Simulation summary

[transition-state theory on rev-vdW-DF2//r2SCAN+rVV10] non-crystalline SiO2 with 4.1 surface OH groups per square nanometer, reaction imidazole → N2C3H3* + H* (by N-H scission, opening one of the surface's Si-O bonds), 1.45 nm² supercell, gas pressure 10 Pa (remark: this method missed its lab check on sticking probabilities; one patch of a glass that a learned potential made; the slab has a lower form; with estimated vibrations): log10[k(250 °C)/s⁻¹] for the adsorbed precursor state reacting = -9.8
[transition-state theory on rev-vdW-DF2//r2SCAN+rVV10] bare Cu(111), reaction Hf(NMe2)4 → C8H23HfN4* + H* (by C-H scission; Hf(NMe2)4 = tetrakis(dimethylamido)hafnium) at a full inhibitor layer of butylamine (bound by BuNH2 → C4H10N* + ½ H2; 6.1 per nm²), less one molecule per cell,, 1.48 nm² cell, gas at 10 Pa (remark: not checked against measurements; with estimated vibrations): log10[k(250 °C)/s⁻¹] for the adsorbed precursor state reacting = -17.0
[transition-state theory on HSE06-D3(BJ)//r2SCAN+rVV10] non-crystalline HfO2 with 6.7 surface OH groups per square nanometer, reaction O-[C3H9Si]* + Ru(EtCp)2 → O-Ru(EtCp)* + [C3H9Si]EtCp (Ru(EtCp)2 = bis(ethylcyclopentadienyl)ruthenium) at a full inhibitor layer of (dimethylamino)trimethylsilane (bound by SiMe3(NMe2) + H* → SiC3H9* + C2H7N; 2.5 per nm²), 1.19 nm² supercell, gas pressure 10 Pa (remark: not checked against measurements; from a constrained structure, not a true saddle; one patch of a glass that a learned potential made; with estimated vibrations): log10[k(250 °C)/s⁻¹] for the adsorbed precursor state reacting = -38.5
[transition-state theory on optB88-vdW//r2SCAN+rVV10] clean C54-TiSi2(001), reaction RuCpEt(CO)2 → Ru(C5H5)(CO)2* + Et* (RuCpEt(CO)2 = dicarbonyl(cyclopentadienyl)(ethyl)ruthenium), 1.57 nm² supercell, gas pressure 10 Pa (remark: r2SCAN+rVV10 missed its lab check on sticking probabilities; a higher saddle may lie on the way; includes a rearrangement of the surface; the adsorbed molecule has a nearly broken bond; the slab has a lower form; with estimated vibrations): log10[k(250 °C)/s⁻¹] for the adsorbed precursor state reacting = 2.4
[transition-state theory on ωB97M-V//r2SCAN+rVV10] non-crystalline Al2O3 with 7.2 surface OH groups per square nanometer, reaction phenol → OPh* + H* (by O-H scission), 1.11 nm² supercell, gas pressure 10 Pa (remark: r2SCAN+rVV10 missed its lab check on sticking probabilities; a lower path may exist; includes a surface proton's move; one patch of a glass that a learned potential made; the slab has a lower form; with estimated vibrations): log10[k(250 °C)/s⁻¹] for the adsorbed precursor state reacting = 5.1
[transition-state theory on ωB97M-V//r2SCAN+rVV10] hydroxylated monoclinic ZrO2 (-111) surface with a bridging OH density of 4.5 nm⁻², reaction BuPO3H2 → O2P(OH)Bu* + H* (by O-H scission; BuPO3H2 = butylphosphonic acid), 1.33 nm² supercell, gas pressure 10 Pa (remark: r2SCAN+rVV10 missed its lab check on sticking probabilities; a lower path may exist; includes a rearrangement of the surface): log10[k(250 °C)/s⁻¹] for the adsorbed precursor state reacting = 13.0
[transition-state theory on rev-vdW-DF2//r2SCAN+rVV10] bare W(110) surface, reaction Hf(OtBu)4 → Hf(OtBu)3* + OtBu* (Hf(OtBu)4 = tetrakis(tert-butoxo)hafnium) at a full inhibitor layer of acetic acid (bound by AcOH → C2H3O2* + ½ H2; 7.4 per nm²), less one molecule per cell,, 1.48 nm² supercell, gas pressure 10 Pa (remark: not checked against measurements; from a constrained structure, not a true saddle; the inhibitors move aside, over an unknown barrier; with estimated vibrations): log10[k(250 °C)/s⁻¹] for the adsorbed precursor state reacting = -45.9
[transition-state theory on rev-vdW-DF2//r2SCAN+rVV10] 4H-SiC(0001), with one H on each top Si atom, reaction Si-H* + MoO2Cl2 → Si-MoO2Cl* + HCl, 0.98 nm² cell, gas at 10 Pa (remark: this method missed its lab check on sticking probabilities; a lower path may exist; on the hexagonally stacked one of this polytype's two terraces; with estimated vibrations): log10[k(250 °C)/s⁻¹] for the adsorbed precursor state reacting = -13.0
[transition-state theory on optB88-vdW//r2SCAN+rVV10] bare Ru(0001) surface, reaction [C4H9S]* + Ru(EtCp)(NC4H4) → EtCp* + [C4H9S]Ru(NC4H4) (Ru(EtCp)(NC4H4) = (ethylcyclopentadienyl)(pyrrolyl)ruthenium) at a full inhibitor layer of butanethiol (bound by BuSH → C4H9S* + ½ H2; 5.7 per nm²), less one molecule per cell,, 1.57 nm² supercell, gas pressure 10 Pa (remark: not checked against measurements; an inhibitor lifts off the surface, over an unknown barrier; from a constrained structure, not a true saddle; includes a rearrangement of the surface; the top may be a constrained point on the way into the layer; with estimated vibrations): log10[k(250 °C)/s⁻¹] for the adsorbed precursor state reacting = -14.2
[transition-state theory on rev-vdW-DF2//r2SCAN+rVV10] a-MoO3 with 4.1 OH/nm² (Mo native oxide model), reaction O-[C3H9Si]* + Hf(NMe2)4 → O-Hf(NMe2)3* + [C3H9Si]NMe2 (Hf(NMe2)4 = tetrakis(dimethylamido)hafnium) at a full inhibitor layer of (dimethylamino)trimethylsilane (bound by SiMe3(NMe2) + H* → SiC3H9* + C2H7N; 2.7 per nm²), 1.46 nm² supercell, gas pressure 10 Pa (remark: not checked against measurements; a structure isn't fully relaxed; from a constrained structure, not a true saddle; one patch of a glass that a learned potential made; with estimated vibrations): log10[k(250 °C)/s⁻¹] for the adsorbed precursor state reacting = -10.5
[transition-state theory on rev-vdW-DF2//r2SCAN+rVV10] Mo(110), with half a layer of O in threefold hollows (2×1), reaction aniline → NHPh* + H* (by N-H scission, with the H going to the surface's O), 1.12 nm² cell, gas at 10 Pa (remark: this method missed its lab check on sticking probabilities; with estimated vibrations): log10[k(250 °C)/s⁻¹] for the adsorbed precursor state reacting = 6.3
[transition-state theory on rev-vdW-DF2//r2SCAN+rVV10] amorphous Si3N4 with surface densities of 4.3 NH2 and 4.3 NH per nm², reaction N-H* + MoCp2H2 → N-MoH(C5H5)2* + H2 (MoCp2H2 = bis(cyclopentadienyl)dihydridomolybdenum) at a full inhibitor layer of acetylacetone (enol) (bound by Hacac + NH2* → C5H7O2* + NH3; 3.4 per nm²), less one molecule per cell,, 1.16 nm² supercell, gas pressure 10 Pa (remark: not checked against measurements; a spectator ligand has slipped on or left its metal; an unconfirmed saddle; its edge-sharing tetrahedra may be unusually reactive; one patch of a glass that a learned potential made; the slab has a lower form; with estimated vibrations): log10[k(250 °C)/s⁻¹] for the adsorbed precursor state reacting = -19.4